crystal & space group & system & theory & remark & result \\
\hline
β-trisilicon tetranitride & P6$_{3}$/m & complex of an O atom occupying a N lattice site and a missing N atom, 3-fold Si-coordinated N site (mean distance 1.73 Å) and 3-fold Si-coordinated N site (mean distance 1.74 Å), total magnetic moment 1 μB for q = -1 and 0 μB for q = -2 & DD-r2SCAN + one-dimensional multiphonon theory with HSE06 coupling & from an extrapolated curve; depends on where the coupling is taken; such values missed their lab check badly, and real capture can be far faster & direct multiphonon capture cross-section at 300 K (electron capture at charge -1) 7.4e-22 cm² \\
zinc-blende GaP & F-43m & interstitial Ga, net spin 1 μB at charge 0 and 0 μB at charge -1 & r2SCAN + one-dimensional multiphonon theory with HSE06 coupling & one charge is never the lowest (negative U); from an extrapolated curve; such values missed their lab check badly, and real capture can be far faster & direct multiphonon capture cross-section at 300 K (electron capture at charge 0) 5.3e-15 cm² \\
elemental silicon-I & - & complex of a substitutional Al impurity and a C interstitial defect, μ$_{tot}$(q = 0) = 1 μB, μ$_{tot}$(q = -1) = 0 μB, q = -1 in a metastable atomic configuration & r2SCAN + one-dimensional multiphonon theory with HSE06 coupling & such values missed their lab check badly, and real capture can be far faster & direct multiphonon capture cross-section at 300 K (electron capture at charge 0) 7.6e-15 cm² \\
α-quartz SiO2 & P3221 & S on O's site next to Sn on Si's site, net spin 1 μB at charge +1 and 0 μB at charge 0 & HSE06 + one-dimensional multiphonon theory & depends on where the coupling is taken; such values missed their lab check badly, and real capture can be far faster & direct multiphonon capture cross-section at 300 K (hole capture at charge 0) 2.2e-15 cm²; direct multiphonon capture cross-section at 150 K (hole capture at charge 0) 2.8e-15 cm²; direct multiphonon capture cross-section at 450 K (hole capture at charge 0) 2e-15 cm²; direct multiphonon capture coefficient at 300 K (hole capture at charge 0) 1.3e-08 cm³/s; activation energy of the capture cross-section near 300 K (hole capture at charge 0) -0.01 eV \\
monoclinic hafnium dioxide & - & complex of a Ba atom occupying a Hf lattice site and a Ta atom occupying a Hf lattice site, net magnetization 1 μB (q = -2), 2 μB (q = -3) & HISS + one-dimensional multiphonon theory with HSE06 coupling & the spin is unsure; the pair isn't bound at some charges; such values missed their lab check badly, and real capture can be far faster & direct multiphonon capture cross-section at 300 K (electron capture at charge -2) 1.1e-20 cm² \\
hexagonal lanthanum(III) oxide & P-3m1 & Cr atom occupying a La lattice site, net magnetization 1 μB (q = +4), 0 μB (q = +3) & DD-r2SCAN + one-dimensional multiphonon theory with HSE06 coupling & an unsure charge correction; the host also self-traps holes; the repulsion is overstated; such values missed their lab check badly, and real capture can be far faster & direct multiphonon capture cross-section at 300 K (hole capture at charge +3) 7.2e-20 cm² \\
HfZrO4 & Pc & Mg on Hf's site next to interstitial H, net spin 1 μB at charge +2 and 0 μB at charge +1, in a metastable form at charge +1 & HSE06 + one-dimensional multiphonon theory & the host also self-traps holes; such values missed their lab check badly, and real capture can be far faster & direct multiphonon capture cross-section at 300 K (hole capture at charge +1) 7.3e-18 cm²; direct multiphonon capture cross-section at 150 K (hole capture at charge +1) 5.8e-19 cm²; direct multiphonon capture cross-section at 450 K (hole capture at charge +1) 2.5e-17 cm²; direct multiphonon capture coefficient at 300 K (hole capture at charge +1) 5.4e-11 cm³/s; activation energy of the capture cross-section near 300 K (hole capture at charge +1) 0.09 eV \\
3C-SiC & F-43m & interstitial H, net spin 1 μB at charge 0 and 0 μB at charge -1, in a metastable form at charge 0 & DD-r2SCAN + one-dimensional multiphonon theory with HSE06 coupling & one charge is never the lowest (negative U); from an extrapolated curve; other routes probably dominate; such values missed their lab check badly, and real capture can be far faster & direct multiphonon capture cross-section at 300 K (hole capture at charge -1) 2.7e-21 cm² \\
zinc-blende gallium(III) antimonide & F-43m & O atom occupying a Sb lattice site, net magnetization 0 μB (q = +1), 1 μB (q = 0) & r2SCAN + one-dimensional multiphonon theory with HSE06 coupling & one charge is never the lowest (negative U); such values missed their lab check badly, and real capture can be far faster & direct multiphonon capture cross-section at 300 K (electron capture at charge +1) 5.1e-13 cm²; direct multiphonon capture cross-section at 300 K (hole capture at charge 0) 4e-15 cm² \\
α-gallium(III) nitride & - & complex of an As atom occupying a N lattice site and a N interstitial, μ$_{tot}$(q = +1) = 0 μB, μ$_{tot}$(q = 0) = 1 μB, q = +1 in a metastable atomic configuration & r2SCAN + one-dimensional multiphonon theory with HSE06 coupling & the pair isn't bound at some charges; other routes probably dominate; such values missed their lab check badly, and real capture can be far faster & direct multiphonon capture cross-section at 300 K (electron capture at charge +1) 2.6e-20 cm²; direct multiphonon capture cross-section at 300 K (hole capture at charge 0) 7.7e-18 cm² \\
anatase titania & I4$_{1}$/amd & missing Ti atom, net magnetization 1 μB (q = -3), 0 μB (q = -4) & DD-r2SCAN + one-dimensional multiphonon theory with HSE06 coupling & one charge is never the lowest (negative U); such values missed their lab check badly, and real capture can be far faster & direct multiphonon capture cross-section at 300 K (electron capture at charge -3) 1e-20 cm² \\
beta-Ga2O3 & C2/m & Au on Ga's site, on the Ga site with 6 O neighbours at a mean 2.00 Å, net spin 0 μB at charge +2 and 1 μB at charge +1 & DD-r2SCAN + one-dimensional multiphonon theory with HSE06 coupling & the host also self-traps holes; the repulsion is overstated; such values missed their lab check badly, and real capture can be far faster & direct multiphonon capture cross-section at 300 K (hole capture at charge +1) 9.4e-21 cm² \\
C (carbon) & Fd-3m & substitutional Li impurity, net magnetization 2 μB (q = +1), 3 μB (q = 0) & r2SCAN + one-dimensional multiphonon theory with HSE06 coupling & the spin is unsure; other routes probably dominate; depends on where the coupling is taken; such values missed their lab check badly, and real capture can be far faster & direct multiphonon capture cross-section at 300 K (hole capture at charge 0) 1e-16 cm² \\
monoclinic zirconium oxide & P2$_{1}$/c & Be atom occupying a Zr lattice site, net magnetization 1 μB (q = -1), 0 μB (q = -2) & r2SCAN + one-dimensional multiphonon theory with HSE06 coupling & it has rearranged away from the named sites; one charge is never the lowest (negative U); the host also self-traps holes; from an extrapolated curve; near or past the s-wave limit, so it only shows fast capture; such values missed their lab check badly, and real capture can be far faster & direct multiphonon capture cross-section at 300 K (hole capture at charge -2) 6.3e-14 cm² \\
w-aluminium nitride & - & complex of a B atom occupying an Al lattice site and a missing N atom, net magnetization 1 μB (q = 0), 0 μB (q = -1) & HISS + one-dimensional multiphonon theory with HSE06 coupling & a lower electronic state was found; one vibration describes it poorly; near or past the s-wave limit, so it only shows fast capture; depends on where the coupling is taken; such values missed their lab check badly, and real capture can be far faster & direct multiphonon capture cross-section at 300 K (electron capture at charge 0) 3.8e-13 cm² \\
tetragonal strontium titanium oxide & I4/mcm & Ru atom occupying a Ti lattice site, net magnetization 1 μB (q = -1), 0 μB (q = -2) & r2SCAN + one-dimensional multiphonon theory with HSE06 coupling & the carrier changes its orbital on the way; depends on the cell's size; may include a distortion of the host itself; from an extrapolated curve; other routes probably dominate; such values missed their lab check badly, and real capture can be far faster & direct multiphonon capture cross-section at 300 K (hole capture at charge -2) 2.3e-22 cm² \\
zincite (zinc(II) oxide) & - & Ir atom occupying a Zn lattice site, net magnetization 2 μB (q = +1), 3 μB (q = 0) & DD-r2SCAN + one-dimensional multiphonon theory with HSE06 coupling & a lower electronic state was found; one vibration describes it poorly; from an extrapolated curve; other routes probably dominate; such values missed their lab check badly, and real capture can be far faster & direct multiphonon capture cross-section at 300 K (electron capture at charge +1) 2.8e-21 cm²; direct multiphonon capture cross-section at 300 K (hole capture at charge 0) 4.5e-24 cm² \\
corundum (aluminium oxide) & - & complex of a C atom occupying an O lattice site and a H interstitial defect, μ$_{tot}$(q = +3) = 0 μB, μ$_{tot}$(q = +2) = 1 μB, q = +2 in a metastable atomic configuration & HISS + one-dimensional multiphonon theory with HSE06 coupling & it has rearranged away from the named sites; one charge is never the lowest (negative U); the carrier changes its orbital on the way; one vibration describes it poorly; other routes probably dominate; the repulsion is overstated; such values missed their lab check badly, and real capture can be far faster & direct multiphonon capture cross-section at 300 K (hole capture at charge +2) 8.1e-23 cm² \\
alpha-beryllia & - & F atom occupying an O lattice site, μ$_{tot}$(q = -2) = 1 μB, μ$_{tot}$(q = -3) = 0 μB, q = -2 in a metastable atomic configuration & r2SCAN + one-dimensional multiphonon theory with HSE06 coupling & it has rearranged away from the named sites; one charge is never the lowest (negative U); one vibration describes it poorly; the repulsion is overstated; depends on where the coupling is taken; such values missed their lab check badly, and real capture can be far faster & direct multiphonon capture cross-section at 300 K (electron capture at charge -2) 2.6e-24 cm² \\
MgO & Fm-3m & Pd on Mg's site, net spin 1 μB at charge -1 and 0 μB at charge -2 & r2SCAN + one-dimensional multiphonon theory with HSE06 coupling & depends on where the coupling is taken; such values missed their lab check badly, and real capture can be far faster & direct multiphonon capture cross-section at 300 K (electron capture at charge -1) 5.7e-19 cm² \\
zinc-blende gallium(III) arsenide & - & complex of a Te atom occupying an As lattice site and a missing Ga atom, net magnetization 1 μB (q = -1), 0 μB (q = -2) & DD-r2SCAN + one-dimensional multiphonon theory with HSE06 coupling & from an extrapolated curve; other routes probably dominate; such values missed their lab check badly, and real capture can be far faster & direct multiphonon capture cross-section at 300 K (electron capture at charge -1) 4e-20 cm² \\
InGaZnO4 & P2/m & Mg on Zn's site next to a vacancy of In, with its cations ordered, on the In site with 6 O neighbours at a mean 2.19 Å, net spin 1 μB at charge 0 and 2 μB at charge -1, in a metastable form at charge 0 & HISS + one-dimensional multiphonon theory with HSE06 coupling & the same atoms are lower as another defect; may be a broken-symmetry spin state; the pair isn't bound at some charges; from an extrapolated curve; near or past the s-wave limit, so it only shows fast capture; such values missed their lab check badly, and real capture can be far faster & direct multiphonon capture cross-section at 300 K (hole capture at charge -1) 1.6e-13 cm² \\
bixbyite In2O3 & Ia-3 & Te on O's site, net spin 1 μB at charge +5 and 0 μB at charge +4 & HSE06 + one-dimensional multiphonon theory & one charge is never the lowest (negative U); it has rearranged away from the named sites; an unsure charge correction; from an extrapolated curve; other routes probably dominate; depends on where the coupling is taken; such values missed their lab check badly, and real capture can be far faster & direct multiphonon capture cross-section at 300 K (electron capture at charge +5) 3.2e-17 cm²; direct multiphonon capture cross-section at 150 K (electron capture at charge +5) 5.3e-18 cm²; direct multiphonon capture cross-section at 450 K (electron capture at charge +5) 1.4e-16 cm²; direct multiphonon capture coefficient at 300 K (electron capture at charge +5) 7.9e-10 cm³/s; activation energy of the capture cross-section near 300 K (electron capture at charge +5) 0.09 eV \\
Cu2O & Pn-3m & Cl on O's site, net spin 1 μB at charge 0 and 0 μB at charge -1, in a metastable form at charge 0 & HISS + one-dimensional multiphonon theory with HSE06 coupling & it has rearranged away from the named sites; one charge is never the lowest (negative U); one vibration describes it poorly; from an extrapolated curve; other routes probably dominate; such values missed their lab check badly, and real capture can be far faster & direct multiphonon capture cross-section at 300 K (hole capture at charge -1) 4.2e-18 cm² \\
h-boron nitride & - & N on the B site, net magnetization 0 μB (q = +2), 1 μB (q = +1) & HSE06 + one-dimensional multiphonon theory & the repulsion is overstated; such values missed their lab check badly, and real capture can be far faster & direct multiphonon capture cross-section at 300 K (hole capture at charge +1) 7.1e-22 cm²; direct multiphonon capture cross-section at 150 K (hole capture at charge +1) 1.1e-23 cm²; direct multiphonon capture cross-section at 450 K (hole capture at charge +1) 4.9e-21 cm²; direct multiphonon capture coefficient at 300 K (hole capture at charge +1) 5.3e-15 cm³/s; activation energy of the capture cross-section near 300 K (hole capture at charge +1) 0.13 eV \\